BaNa2S2 (P-3m1) was studied in r²SCAN+D3(BJ), where its lowest zone-center optical phonon frequency (negative if imaginary) equals 108.6 1/cm. Within rigid-ion Morse (force field), SnGeO4 (Cmmm) (+0.8% uniaxial strain along [100]) is found to have a lowest zone-center optical phonon frequency (negative if imaginary) of 171.6 1/cm.